Formula; Symmetry; Case; Theory; Ionization potential (IP) [eV]
Cu2HfSe3; C2/m; (110) surface, 3.7 Å film; HLE16; 7.09